Computed values

Crystal; Symmetry; Case; Functional; Remark; Result
anatase (TiO2); -; Ni_Ti defect, energetically preferred configuration in each charge state; DD-r²SCAN; not checked against measurements; "relaxation volume (charge -1, Fermi level at the valence band top) -2.2 Å³; relaxation volume (charge -1, Fermi level at the conduction band bottom) -1.9 Å³"
4H-SiC; P6_3mc, hexagonal; O_i defect, energetically preferred configuration in each charge state; DD-r²SCAN; not checked against measurements; "relaxation volume (charge +1, Fermi level at the valence band top) 9.9 Å³; relaxation volume (charge +1, Fermi level at the conduction band bottom) 10.4 Å³; slope of the formation energy with tensile biaxial strain in the (001) plane (charge +1, Fermi level at the valence band top) -295 meV/%; slope of the formation energy with tensile strain under uniaxial stress along [100] (charge +1, Fermi level at the valence band top, minimum over orientations) -176 meV/%; slope of the formation energy with tensile strain under uniaxial stress along [100] (charge +1, Fermi level at the valence band top, maximum over orientations) 0 meV/%"